Calculated properties

We ran CAM-B3LYP on ScIn2GaO6 (scandium indium gallium oxide) (space group P-6m2) and found that its calculated band gap is 6.63 eV.
When In4AlSb3P2 (space group Cm) is calculated with HSE03, the calculated band gap is 0.54 eV.